At the r2SCAN+rVV10 level, Mg/Mo co-substituted Pca2₁ HfO2 (Mg on 6.25% of cation sites, Mo on 6.25% of cation sites) (stress-free, one quasi-random Hf28Mg2Mo2O64 cell, single domain, axis 1 the long one and 3 along the polarization as counted from fluorite) (remark: not checked against measurements) shows an elastic stiffness constant C11 of 348 GPa, an elastic stiffness constant C22 of 387 GPa, an elastic stiffness constant C33 of 383 GPa, an elastic stiffness constant C23 of 123 GPa, an elastic stiffness constant C13 of 96 GPa and an elastic stiffness constant C12 of 131 GPa. According to RPBE, a lone Hf ad-atom on Au(111) (remark: the same calculation in r2SCAN+rVV10 missed its lab check on metal adatoms; the adatom is metastable, as it's lower once it enters or rearranges the surface) has an E_ad, free-atom reference (negative for exothermic adsorption) of -4.295 eV. At the LAK on r2SCAN geometries level, an In atom (bonded to 6 O; to 5 O without the defect; 3.92 Å from the defect) at an O vacancy holding one H (charge +1; as H on metal; the missing O was bonded to 4 In; nearest metals In at 2.1 Å, In at 2.2 Å, In at 2.3 Å, In at 2.8 Å and In at 3.8 Å) in amorphous In-Ga-Zn oxide (In:Ga:Zn = 4:1:1) (remark: such values missed their lab check, which had only other elements; a learned potential made the glass) shows an indium-115 quadrupolar coupling C_Q of 212 MHz. According to PBE0-D3(BJ)/SMD//B3LYP-D4, the aqueous cleavage of the Ga-N bond of GaCl2(H2O)-NHGa(OH)2(H2O) (a cluster model of GaN) by HCl (3 further explicit waters, etchant at 1 mol/L, its parts already together, a path on which the metal first binds the new group) (remark: this method missed its lab check; includes the metal's uptake of water; the metal may hold too few waters; forms with a further bridge, which can be much lower, were left out) has a Gibbs free energy of the reactant complex relative to the separated reactants at 25 °C of -25.2 kJ/mol, a ΔG‡(TS1) vs. separated reactants (Ga–Cl formation, 25 °C) of 3.0 kJ/mol, a relative Gibbs energy ΔG of the intermediate (bond uncleaved, incoming non-water group bound to the metal, 25 °C, separated reactants as zero) of -37.2 kJ/mol, a ΔG‡(TS2) with respect to the separated reactants for Ga–N bond scission at 25 °C of 33.9 kJ/mol and a Gibbs energy ΔG of the post-reactive complex relative to the reactants at infinite separation (25 °C) of -56.0 kJ/mol. According to r²SCAN, Nb substituting for Si at the Lomer dislocation in Si [Fd-3m] (Burgers vector 1/2⟨110⟩, line along ⟨110⟩, glide plane (001), core structure: 5/7 ring, one defect per 15.4 Å of line) (remark: the crystal between the cell's cores is strongly sheared) has a Nb nearest-neighbour distance at the dislocation core (q = 0) of 2.50 Å, a Loewdin partial charge of the niobium atom at the dislocation core, for overall defect charge 0 of 0.48 e, a Hirshfeld μ(Nb), core site, charge state 0 of 0.63 μB, a distance of the lowest-energy site from the dislocation core centre, charge state 0 of 4.3 Å and a Voronoi excess volume, before segregation, of its most favourable core site at charge 0 of 1.9 %. According to RPBE//rev-vdW-DF2, the reaction NH2* → NH* + H* on Al-terminated Ni2Al3(10-11) has an E_a from the adsorbed reactant of 1.75 eV. According to r2SCAN ΔSCF on r2SCAN+rVV10 geometries, a C atom (bonded to 3 H and C; one of 6 alike) of intact adsorbed 2,2,6,6-tetramethyl-3,5-heptanedione (enol) on a-Al2O3 (7.2 OH/nm²) (coverage 0.45 per nm²) (remark: its lab check passed, but had no case like this; one small patch, and a learned potential made the glass; the surface is metastable, as it has a lower form) has a C 1s core ionization energy (relative to the vacuum level of the surface with no adsorbate, calibrated using one experimental peak) of 290.08 eV. At the r²SCAN level, H interstitial in amorphous In-Hf-Zn-O (In:Hf:Zn = 3:1:2) (145-atom sample no. 6, Fermi level at the conduction band minimum, against ½H2) (remark: a learned potential made the glass; not checked against measurements; includes a lasting rearrangement of the glass) shows a formation energy of a hydroxyl with two nearby trapped electrons at the most stable site in charge state -1 of -0.61 eV. At the PBEsol at r2SCAN's lattice level, a B atom occupying a Mg lattice site adjacent to a B atom occupying a Mg lattice site in rock-salt MgO (charge +2, Ci symmetry, local vibrational mode: the highest of 8, shared by the defect's B and B) (remark: its lab check passed, but had no case like this) shows a mode frequency (harmonic) of 1202 cm⁻¹. According to HSE, a Si dangling bond (backed by two Si and one O) near the interface of HfO2 on Si(001) (0.6 Å into the Si from interface 2, the lower (001) face of Si against HfO2, total charge 0, reaction: Si-H → bare Si + H on a nearby anion) (remark: one path at one site in one model; this method missed its lab check) has a forward energy barrier of 1.57 eV, a reverse reaction barrier of 0.21 eV and a ΔE_rxn of 1.36 eV. At the r2SCAN+rVV10 level, the etch step (*O)SiF3 + H(g) → *O• + SiHF3(g) (H• breaking the last Si-O back bond, from the Si side; once the site has reacted with 2 HF) on α-cristobalite SiO2(101) with 4.9 × 10¹⁴ F atoms per cm² (1.63 nm² cell) (remark: not checked against measurements) shows an initial-state adsorption energy E_ads (negative values indicate binding) of -0.07 eV. According to rev-vdW-DF2, an ordered monolayer of the amine C12H27N (R-NH2 → RNH2*, R = dodecyl) on bare Re(0001) substrate (5.08 molecules per nm², 1 per cell) (remark: this kind of calculation missed its lab check; such changes were mostly too negative) has a ΔΦ of -3.05 eV. At the DD-RSH-CAM level, a Nb atom occupying an Al lattice site in Al4Sb3As [P-43m] (an ordered alloy) (remark: spin-orbit coupling matters here, and is left out; less sure for a partly filled d or f shell) shows a transition level ε(+/0) measured from the VBM of 0.15 eV and a transition level ε(+/0) measured down from the CBM of 1.33 eV. According to PBEsol ΔSCF on r2SCAN+rVV10 geometries, an Al atom (bonded to 3 C, and to N of the surface) of intact adsorbed AlEt3 on bare GaN(10-10) (coverage 1.01 per nm²) (remark: not checked against measurements; at best metastable, as a reacted form is lower) has an Al 2p3/2 core-level shift (CLS) referenced to Al with 3 bonded C neighbors in the isolated AlEt3 molecule of -0.95 eV. At the r2SCAN+rVV10 level, a single Re adatom on Zn(0001) (remark: this method missed its lab check on metal adatoms; functionals disagree on its spin) shows an E_ad, free-atom reference (negative for exothermic adsorption) of -3.217 eV. At the r2SCAN+rVV10 with HSE06 band edges level, Cu on Cd's site in Mg3CdTe4 [P-43m] (an ordered alloy) (remark: such peaks were too low in GaN; this method missed its lab check on levels) shows a luminescence peak if a centre of charge 0 captures an electron radiatively of 1.64 eV.